Computed values

With r²SCAN, we obtain for geikielite (MgTiO3) in R-3 an electron eff. mass (ab plane) of 4.1 m_e and an electron mass parallel to the c-axis of 13 m_e.
With r²SCAN+rVV10, we obtain for Ca2HgAs2 in Cmc21 a b-axis electron effective mass of 0.14 m_e, an electron mass parallel to the c-axis of 0.15 m_e and an effective mass of electrons along the crystallographic a axis of 0.16 m_e.
Calculations on SbF3 in C2/m with r²SCAN+rVV10 yield an electron effective mass at 21° from the c axis of 0.87 m_e, a m_e* (6° from [101]) of 1.2 m_e and a b-axis electron effective mass of 1.5 m_e.
With r²SCAN, we obtain for Cu2ZnSiTeSe3 in Cm a b-axis electron effective mass of 0.13 m_e, an electron effective mass at 9° from the c axis of 0.15 m_e and a m_e* (9° from a*) of 0.16 m_e.
Calculations on Cu1 Gd1 O1 Se1 in P4/nmm with r²SCAN yield an electron eff. mass (ab plane) of 0.27 m_e and an electron mass parallel to the c-axis of 0.44 m_e.
Calculations on Cl2 Cu2 O4 Sr3 in I4/mmm with r²SCAN yield an electron eff. mass (ab plane) of 0.64 m_e.
Calculations on F6 Mn1 Rb2 Sb1 in I4/mmm with r²SCAN+U yield an electron eff. mass (ab plane) of 9.0 m_e and an electron mass parallel to the c-axis of 14 m_e.
Calculations on AlSBr in Pca21 with r²SCAN+rVV10 yield an electron mass parallel to the c-axis of 0.56 m_e, an effective mass of electrons along the crystallographic a axis of 1.8 m_e and a b-axis electron effective mass of 21 m_e.
Calculations on RbCa2Br5 in Immm with r²SCAN+rVV10 yield an effective mass of electrons along the crystallographic a axis of 0.57 m_e, a b-axis electron effective mass of 0.85 m_e and an electron mass parallel to the c-axis of 1.1 m_e.
Calculations on O4 Rb4 Rh1 in I4/m with r²SCAN yield an electron mass parallel to the c-axis of 40 m_e.
Calculations on Bi1 Cl6 Mn1 Tl1 in P-31c with r²SCAN+U+rVV10 yield an electron eff. mass (ab plane) of 1.3 m_e and an electron mass parallel to the c-axis of 1.8 m_e.
Calculations on Dy3S2Cl5 in Pnma with r²SCAN yield an electron mass parallel to the c-axis of 2.2 m_e, a b-axis electron effective mass of 2.2 m_e and an effective mass of electrons along the crystallographic a axis of 3.1 m_e.
With r²SCAN+rVV10, we obtain for Cd1 Cl3 F1 Rb2 in Immm a b-axis electron effective mass of 0.40 m_e, an effective mass of electrons along the crystallographic a axis of 0.53 m_e and an electron mass parallel to the c-axis of 0.55 m_e.
With r²SCAN+U, we obtain for FeGaO3 (gallium ferrite) in P1 an effective mass of electrons along the crystallographic a axis of 10 m_e.
Calculations on Ag3NbTe2Se2 in Cmm2 with r²SCAN+rVV10 yield an effective mass of electrons along the crystallographic a axis of 0.84 m_e, a b-axis electron effective mass of 1.2 m_e and an electron mass parallel to the c-axis of 1.7 m_e.
With r²SCAN+rVV10, we obtain for Cu2 Rb1 Sc3 Te6 in C2/m a m_e* at 4° from a of 0.37 m_e, a b-axis electron effective mass of 0.76 m_e and an effective mass of electrons at an angle of 4° to the normal of the ab plane of 2.4 m_e.
Calculations on ordered InTe0.5Se0.5 in P-6m2 with r²SCAN+rVV10 yield an electron eff. mass (ab plane) of 0.15 m_e and an electron mass parallel to the c-axis of 0.075 m_e.
With r²SCAN+U, we obtain for Ba2 H1 Mn1 O9 V2 in P21/m a b-axis electron effective mass of 2.1 m_e and an electron effective mass at 3° from the c axis of 46 m_e.
Calculations on Al3 F12 Na1 Tl2 in R-3m with r²SCAN yield an electron eff. mass (ab plane) of 1.2 m_e and an electron mass parallel to the c-axis of 7.5 m_e.
Calculations on MnFeTe2 in P-4m2 with r²SCAN+rVV10 yield an electron eff. mass (ab plane) of 3.3 m_e and an electron mass parallel to the c-axis of 11 m_e.
Calculations on C14H12CuN4O4 in C2/c with r²SCAN+rVV10 yield an effective mass of electrons along the crystallographic a axis of 13 m_e.
With r²SCAN+rVV10, we obtain for Cs3 K1 O6 Po2 in P-3m1 an electron eff. mass (ab plane) of 1.0 m_e and an electron mass parallel to the c-axis of 3.4 m_e.
Calculations on Cl6 Mg1 Sn1 V1 in P-31c with r²SCAN+U yield an electron eff. mass (ab plane) of 1.6 m_e and an electron mass parallel to the c-axis of 0.97 m_e.
Calculations on Co1 Cr1 O8 P2 in P21/m with r²SCAN+U yield a m_e* (12° from a*) of 8.4 m_e, a b-axis electron effective mass of 20 m_e and an electron effective mass at 12° from the c axis of 29 m_e.
Calculations on P4 Pa1 Sr2 Y1 in P2/m with r²SCAN+rVV10 yield a m_e* (3° from [101]) of 0.28 m_e, a b-axis electron effective mass of 0.32 m_e and a m_e* (4° from [10−1]) of 1.6 m_e.
With r²SCAN, we obtain for RbHSO4 in P21/c a b-axis electron effective mass of 0.51 m_e, a m_e* (5° from [101]) of 0.54 m_e and a m_e* (7° from [10−1]) of 0.55 m_e.
Calculations on Cl6 Li1 Re1 Tl1 in P-31c with r²SCAN+rVV10 yield an electron eff. mass (ab plane) of 8.0 m_e and an electron mass parallel to the c-axis of 7.3 m_e.
Calculations on K3AgNi2F9 in C2/m with r²SCAN+U yield a b-axis electron effective mass of 0.94 m_e, an electron effective mass perpendicular to the ab plane of 1.3 m_e and an effective mass of electrons along the crystallographic a axis of 9.9 m_e.
With r²SCAN, we obtain for Bi3 O6 Sc1 in R-3 an electron eff. mass (ab plane) of 0.91 m_e and an electron mass parallel to the c-axis of 2.2 m_e.
Calculations on ZnSn2F6 in C2/m with r²SCAN+rVV10 yield a m_e* (12° from a*) of 0.52 m_e, a b-axis electron effective mass of 0.71 m_e and an electron effective mass at 12° from the c axis of 2.5 m_e.
With r²SCAN, we obtain for Ag1 P1 S4 Zn1 in Pna21 a b-axis electron effective mass of 0.95 m_e, an electron mass parallel to the c-axis of 1.4 m_e and an effective mass of electrons along the crystallographic a axis of 1.4 m_e.
Calculations on Ba6 H2 I1 N3 in P-3m1 with r²SCAN+rVV10 yield an electron eff. mass (ab plane) of 0.76 m_e and an electron mass parallel to the c-axis of 1.2 m_e.